Within r2SCAN, CrCo4Ni in P4/mmm is found to have a spectral width of the hyperbolic regime of 0.00 eV and an average imaginary part of the interband relative permittivity (800–2500 nm) of 62. Within r2SCAN, Ho6Ni2Ga in Immm is found to have a spectral width of the hyperbolic regime of 0.00 eV and an average imaginary part of the interband relative permittivity (800–2500 nm) of 39. La2Sn3Bi3 in Pmmm was studied in r2SCAN+rVV10, where its spectral width of the hyperbolic regime equals 0.00 eV and its average imaginary part of the interband relative permittivity (800–2500 nm) equals 44. Within r2SCAN, Y6PtCu5 in Cmmm is found to have a spectral width of the hyperbolic regime of 0.00 eV and an average imaginary part of the interband relative permittivity (800–2500 nm) of 30. LaYSbO2 in I4mm was studied in r2SCAN, where its spectral width of the hyperbolic regime equals 1.73 eV and its average imaginary part of the interband relative permittivity (800–2500 nm) equals 0.16. TiPd5In4 in P4/mmm was studied in r2SCAN, where its spectral width of the hyperbolic regime equals 0.00 eV and its average imaginary part of the interband relative permittivity (800–2500 nm) equals 41. Within r2SCAN, Nb2CSe in P63/mmc is found to have a spectral width of the hyperbolic regime of 0.00 eV and an average imaginary part of the interband relative permittivity (800–2500 nm) of 34. Within r2SCAN, CaMg9Au2 in I41/amd is found to have a spectral width of the hyperbolic regime of 0.00 eV and an average imaginary part of the interband relative permittivity (800–2500 nm) of 59. Mg8Zr in I4/mmm was studied in r2SCAN, where its spectral width of the hyperbolic regime equals 0.00 eV and its average imaginary part of the interband relative permittivity (800–2500 nm) equals 55. YAu4Si2 in Cmmm was studied in r2SCAN, where its spectral width of the hyperbolic regime equals 0.00 eV and its average imaginary part of the interband relative permittivity (800–2500 nm) equals 33. BaNb3S6 in P63/mcm was studied in r2SCAN, where its spectral width of the hyperbolic regime equals 0.39 eV and its average imaginary part of the interband relative permittivity (800–2500 nm) equals 0.02. Within r2SCAN, Mg12RhZn6 in R-3 is found to have a spectral width of the hyperbolic regime of 0.00 eV and an average imaginary part of the interband relative permittivity (800–2500 nm) of 71. SrCu4Zn9 in I4/mcm was studied in r2SCAN, where its spectral width of the hyperbolic regime equals 0.00 eV and its average imaginary part of the interband relative permittivity (800–2500 nm) equals 57. Within r2SCAN, BaIn2Sn8 in C2/m is found to have a spectral width of the hyperbolic regime of 0.00 eV and an average imaginary part of the interband relative permittivity (800–2500 nm) of 65. LaMg2Ag4 in I4/mmm was studied in r2SCAN, where its spectral width of the hyperbolic regime equals 0.00 eV and its average imaginary part of the interband relative permittivity (800–2500 nm) equals 35. PtTe in R-3m was studied in r2SCAN+rVV10, where its spectral width of the hyperbolic regime equals 0.00 eV and its average imaginary part of the interband relative permittivity (800–2500 nm) equals 23. Within r2SCAN, CaYIrAg in P4mm is found to have a spectral width of the hyperbolic regime of 0.00 eV and an average imaginary part of the interband relative permittivity (800–2500 nm) of 29. Within r2SCAN, Ag8Ga2Sn in Imm2 is found to have a spectral width of the hyperbolic regime of 0.00 eV and an average imaginary part of the interband relative permittivity (800–2500 nm) of 46. Ir3Zn2 in R-3m was studied in r2SCAN, where its spectral width of the hyperbolic regime equals 0.16 eV and its average imaginary part of the interband relative permittivity (800–2500 nm) equals 48. Within r2SCAN, Hg2Tl6Sb in P-62m is found to have a spectral width of the hyperbolic regime of 0.00 eV and an average imaginary part of the interband relative permittivity (800–2500 nm) of 45. ScCu in Cmcm was studied in r2SCAN, where its spectral width of the hyperbolic regime equals 0.00 eV and its average imaginary part of the interband relative permittivity (800–2500 nm) equals 47. Within r2SCAN, YAu2Ga in R-3m is found to have a spectral width of the hyperbolic regime of 0.00 eV and an average imaginary part of the interband relative permittivity (800–2500 nm) of 38. PtTi6N4 in Cmcm was studied in r2SCAN, where its spectral width of the hyperbolic regime equals 0.00 eV and its average imaginary part of the interband relative permittivity (800–2500 nm) equals 43. Ti3TaRh4 in Pmma was studied in r2SCAN, where its spectral width of the hyperbolic regime equals 0.00 eV and its average imaginary part of the interband relative permittivity (800–2500 nm) equals 47.